Calculated properties

With DFT (r2SCAN), we obtain for Ag2WS4 in I-4 a calculated smallest valence-to-conduction band separation at the same k-point of 1.62 eV.
Calculations on Ga2Te11(NH2)2 in P1, No. 1 with HSE06+D3 yield a calculated smallest valence-to-conduction band separation at the same k-point of 1.34 eV, a density ρ of 5.81 g/cm3 and an energy above the convex hull of competing phases of 26 meV/atom.
With hybrid DFT (HSE06), we obtain for PdTeS in Pca21 a calculated smallest valence-to-conduction band separation at the same k-point of 1.59 eV.
With hybrid DFT (HSE06), we obtain for LiMoAsO6 in R3, No. 146 a calculated smallest valence-to-conduction band separation at the same k-point of 3.67 eV.